{"formula": "the gas-phase dissociative ionization e⁻ + Si2H4 → Si2H3⁺ + H + 2 e⁻", "case": "parent molecule: disilene", "xc": "ωB97M-V//ωB97X-D3(BJ)", "remark": "not checked against measurements", "thermochemical threshold energy at 0 K [eV]": 10.60}